Calculated properties

Crystal; Symmetry; Case; Functional; Result; observed
Ni5Zn4Ga; P4/m; -3.6% [001] uniaxial strain; DFT (PBE); "lattice parameter along the a axis 6.720 Å; cell length c 2.677 Å; mass per unit volume 8.581 g/cm³; average nearest-neighbour interatomic distance 2.490 Å; minimum distance from Ni to its nearest neighbors 2.473 Å; distance from nickel to the furthest atom in its first coordination sphere 3.099 Å"; -
defect chalcopyrite ZnIn2Se4; -; (001)-plane biaxial strain: -2%; DFT (PBE); "lattice parameter along the a axis 5.693 Å; cell length c 11.99 Å; mass per unit volume 5.219 g/cm³; average nearest-neighbour interatomic distance 2.531 Å; minimum distance from In to its nearest neighbors 2.627 Å; distance from indium to the furthest atom in its first coordination sphere 2.637 Å"; "unstrained ZnIn2Se4 (defect chalcopyrite, I-4): a = 5.711, c = 11.42 Å (298 K); unstrained ZnIn2Se4 (tetragonal, I-4): density = 5.36 g/cm³ (directly measured, not X-ray)"